With CCSD(T)//ωB97X-D3(BJ), we obtain for the gas-phase dissociation SnMeF2 → SnF2 + CH3 (remark: not checked against measurements) a ΔE_diss(0 K) of 0.71 eV.
Calculations on the gas-phase reaction SiBr(OMe)3 → SiBr(OMe)2 + OMe with ωB97M(2)//PBE0-D3(BJ) (remark: not checked against measurements) yield a bond dissociation enthalpy, ΔH_298 of 507.9 kJ/mol.
Calculations on gaseous AlH(OMe)2⁺ (doublet, cation of: hydridodimethoxoaluminium) with ωB97X-D3(BJ) yield a centre-to-ligand Al–H distance of 1.545 angstrom, a smallest aluminum–oxygen internuclear separation (central atom to ligand) of 1.627 angstrom, a longest Al–O distance from the central atom to a ligand of 1.870 angstrom, a smallest H–Al–O valence angle of 111 deg, a largest ∠H–Al–O of 146 deg and an O–Al–O interatomic angle of 103 deg.
With r²SCAN with semicore states, we obtain for the 96 O atoms in a-InGaZnO4 obtained at a quenching rate of 270 K ps⁻¹ (quenched structure 2, no defects) (remark: such values missed their lab check; a learned potential made the glass) an average magnitude of the ¹⁷O quadrupole coupling constant C_Q over all O atoms of 4.04 MHz, a mean absolute ¹⁷O quadrupolar coupling constant C_Q over the 57 sites coordinated by 3 metal atoms of 4.77 MHz and a mean absolute ¹⁷O quadrupolar coupling constant C_Q over the 39 sites coordinated by 4 metal atoms of 2.97 MHz.
With r2SCAN, we obtain for O-deficient antipolar orthorhombic (Pbca) Hf0.75Zr0.25O2 with 4.69% of the O sites vacant, uncompensated (0 GPa, Hf24Zr8O61 quasirandom supercell, single configuration) (remark: not checked against measurements) a min(a_pc, b_pc, c_pc) of 5.016 angstrom, a middle pseudocubic lattice parameter of 5.051 angstrom and a longest pseudocubic axis of 5.235 angstrom.
Calculations on gaseous HfF4(C2H4)⁺ (doublet, in loosely held pieces, cation of: (ethylene)tetrafluorohafnium) with ωB97X-D3(BJ) yield a Hirshfeld partial charge on hafnium of 1.13 e, a minimum Hirshfeld atomic charge q(F) of -0.24 e, a Hirshfeld charge of the most positive fluorine atom of -0.19 e, a net Hirshfeld spin population at the Hf site of 0.01, a least positive Hirshfeld spin population of any fluorine atom of 0.00 and a highest Hirshfeld atomic spin density on any F atom of 0.08.
With B2GP-PLYP-D3(BJ)//ωB97X-D3(BJ), we obtain for the gas-phase ion-pair formation e⁻ + As(NCO)3 → As(NCO)2⁺ + NCO⁻ + e⁻ (remark: not checked against measurements) a thermodynamic threshold energy at 0 K of 7.82 eV.
Calculations on polar orthorhombic (Pca21) HfO2 ((011) thin film, +3% biaxial misfit strain, collective polarization reversal with O²⁻ moving across the cation layers, via space group Pbcm) with LDA (remark: not checked against measurements) yield a ferroelectric switching barrier of 155.2 meV per formula unit and a spontaneous polarisation along c, taken as half the switched charge of 71.5 μC/cm².